Calculated properties

formula; space group; case; functional; remark; result; measured
beta-V₂N; P-31m; -; LDA; -; density of states within about 0.2 eV of the Fermi energy 0.557 states/eV per atom; -
SnRh₂Y; I4/mmm; -; MGGAC; -; "density of states within about 0.2 eV of the Fermi energy 0.366 states/eV per atom; average Fermi velocity 5.766 10⁵ m/s"; -
Hf2SnC; R3m; -; HSE06; -; "density of states within about 0.2 eV of the Fermi energy 0.268 states/eV per atom; average Fermi velocity 8.224 10⁵ m/s"; -
PtZrSe₃Te; P3m1; -; rVV10; -; "density of states within about 0.2 eV of the Fermi energy 0.221 states/eV per atom; G_VRH 23.01 GPa; VRH-averaged elastic modulus E 57.74 GPa; stiffness matrix element C11 111.8 GPa; stiffness matrix element C12 32.76 GPa; stiffness matrix element C13 18.75 GPa"; -
Pt₃Co; Pm-3m; -3% biaxial strain in the (001) plane; LDA; -; "density of states within about 0.2 eV of the Fermi energy 1.424 states/eV per atom; average Fermi velocity 3.086 10⁵ m/s; spin polarization near the Fermi level -41.87 %; max. atomic spin moment ms 1.932 Bohr magnetons"; unstrained Pt3Co (Cu3Au type, Pm-3m): ordered moment 1.64 μB (for Co, atomically ordered)
NbNi2; Immm; +1.2% biaxial strain in the (001) plane; vdW-DF-cx; -; "density of states within about 0.2 eV of the Fermi energy 0.728 states/eV per atom; average Fermi velocity 3.895 10⁵ m/s; strain energy 4.517 meV atom⁻¹; direction-averaged in-plane stress σip (positive for tension) 4.608 GPa"; -
MoW3; P4/mmm; -; AM05; -; "density of states within about 0.2 eV of the Fermi energy 0.479 states/eV per atom; average Fermi velocity 5.682 10⁵ m/s"; -
Pd₂CoAgAs₂; P-4m2; -; r2SCAN+rVV10; -; "density of states within about 0.2 eV of the Fermi energy 0.429 states/eV per atom; spin polarization near the Fermi level 23.12 %; max. atomic spin moment ms 1.633 Bohr magnetons"; -
TaSiC₂; R3m; -; LDA; -; "density of states within about 0.2 eV of the Fermi energy 0.386 states/eV per atom; average Fermi velocity 3.730 10⁵ m/s"; -
MnCuLaGe₂; I-4m2; -; r²SCAN; -; "density of states within about 0.2 eV of the Fermi energy 0.385 states/eV per atom; spin polarization near the Fermi level -33.90 %; max. atomic spin moment ms 3.845 Bohr magnetons"; -
CuAuBa₂P₂; P-6m2; -; HSE06; -; "density of states within about 0.2 eV of the Fermi energy 0.045 states/eV per atom; G_VRH 37.73 GPa; VRH-averaged elastic modulus E 94.03 GPa; stiffness matrix element C11 123.8 GPa; stiffness matrix element C12 38.63 GPa; stiffness matrix element C13 35.42 GPa"; -
AuCuRhSc; Pmmm; -; r2SCAN-L; -; density of states within about 0.2 eV of the Fermi energy 0.143 states/eV per atom; -
Mo₅Hf; P4/mmm; -; HISS+SOC; -; density of states within about 0.2 eV of the Fermi energy 0.397 states/eV per atom; -
Ga3AlN2As2; R3m; on the lattice of Ga3AlN2P2; HSE06; -; density of states within about 0.2 eV of the Fermi energy 0.074 states/eV per atom; -
SnTiS₃Se; Pm; at 8 GPa; LDA (VWN); -; density of states within about 0.2 eV of the Fermi energy 0.259 states/eV per atom; -
ordered Sr₀.₅Ca₀.₅Ag; Fm-3m; -; optPBE-vdW; -; "density of states within about 0.2 eV of the Fermi energy 0.811 states/eV per atom; average Fermi velocity 5.571 10⁵ m/s"; -
Hf3Zr; Cmmm; -; mTASK; -; "density of states within about 0.2 eV of the Fermi energy 1.206 states/eV per atom; average Fermi velocity 4.605 10⁵ m/s"; -
Y₄Ga₃Zn; Imm2; -; r²SCAN; -; density of states within about 0.2 eV of the Fermi energy 0.674 states/eV per atom; -
AlIn₃N₂SbP; Cm; -; optPBE-vdW; -; density of states within about 0.2 eV of the Fermi energy 0.127 states/eV per atom; -
InCu₂Ca₂; Immm; on the lattice of Ba2Cu2In; r²SCAN; -; density of states within about 0.2 eV of the Fermi energy 0.438 states/eV per atom; -
In₂AsN; P4/mmm; at 6 GPa; WC; -; "density of states within about 0.2 eV of the Fermi energy 0.417 states/eV per atom; average Fermi velocity 5.579 10⁵ m/s"; -
SnGa₃; Pm-3m; -; LDA; doubtful; "density of states within about 0.2 eV of the Fermi energy 0.354 states/eV per atom; average Fermi velocity 13.51 10⁵ m/s"; -
θ-Ni₂Si; -; -; LDA; -; density of states within about 0.2 eV of the Fermi energy 0.543 states/eV per atom; -
GeTe; P3m1; -; LDA (VWN); -; density of states within about 0.2 eV of the Fermi energy 0.111 states/eV per atom; -
ZnRu₃V₂; P4/mmm; -1.6% uniaxial strain along [001]; BEEF-vdW; -; density of states within about 0.2 eV of the Fermi energy 0.744 states/eV per atom; -
L21 AlRu₂Nb; -; +1.6% uniaxial strain along [001]; rMS-RPBEl; -; "density of states within about 0.2 eV of the Fermi energy 0.052 states/eV per atom; strain energy 3.811 meV atom⁻¹; applied uniaxial stress (σ > 0 for tension) 5.412 GPa"; -
MgGeSe₃; R-3; -; PBEsol; -; "density of states within about 0.2 eV of the Fermi energy 0.109 states/eV per atom; G_VRH 21.38 GPa; VRH-averaged elastic modulus E 57.47 GPa; stiffness matrix element C11 102.1 GPa; stiffness matrix element C12 54.09 GPa; stiffness matrix element C13 38.92 GPa"; -
Pd3Si2; R-3m; +2.4% biaxial strain in the (0001) plane; TM; -; "density of states within about 0.2 eV of the Fermi energy 0.488 states/eV per atom; direction-averaged in-plane stress σip (positive for tension) 5.794 GPa"; -
Bi₂Ni; C2/m; at 1.5 GPa; LDA (VWN); -; density of states within about 0.2 eV of the Fermi energy 0.460 states/eV per atom; -
V4CrFe; P4/mmm; -; LDA; -; density of states within about 0.2 eV of the Fermi energy 0.642 states/eV per atom; -
BiAlNb₆; Pm-3; -; r²SCAN; -; density of states within about 0.2 eV of the Fermi energy 1.244 states/eV per atom; -
AlMgZr₂; Cmmm; on the lattice of Zr2ZnAl; PBEsol; -; "density of states within about 0.2 eV of the Fermi energy 0.805 states/eV per atom; polarization-averaged intraband plasma energy 4.210 eV; orientation-averaged ρλ product 11.62 10⁻¹⁶ Ω m²"; -